Computed values

Formula & Space group & Theory & Distance from bromine to the closest atom in its first coordination shell [Å] & d_max from Br to its first coordination shell [Å] \\
\hline
monoclinic Ba2N2Br & C2/c, no. 15 & DFT-r2SCAN & 3.411 & 3.455 \\
Br2ICl & C2/m & HSE06+D3 & 2.376 & 2.709 \\